formula  case  theory  result
intermediate in the gas-phase ligand-exchange reaction NiCl2 + AlH3 → NiHCl + AlH2Cl  total spin 1, having the pre-existing bonds as well as the new ones  ωB97X-D3(BJ)  Ni-Cl distance (bond that the reaction breaks) 2.50 Å; Ni-Cl Mayer bond order (bond that the reaction breaks) 0.35; Al-H distance (bond that the reaction breaks) 1.72 Å; Al-H Mayer bond order (bond that the reaction breaks) 0.57; Ni-H distance (bond that the reaction forms) 1.72 Å; Ni-H Mayer bond order (bond that the reaction forms) 0.41
reactant complex of the gas-phase ligand exchange Ni(tmeda)Cl2 + BH3 → NiH(tmeda)Cl + BH2Cl  triplet; tmeda: tetramethylethylenediamine  ωB97X-D3(BJ)  Ni-Cl distance (bond that the reaction breaks) 2.27 Å; Ni-Cl Mayer bond order (bond that the reaction breaks) 0.68; B-H distance (bond that the reaction breaks) 1.21 Å; B-H Mayer bond order (bond that the reaction breaks) 0.89; Ni-H distance (bond that the reaction forms) 3.58 Å; Ni-H Mayer bond order (bond that the reaction forms) 0.00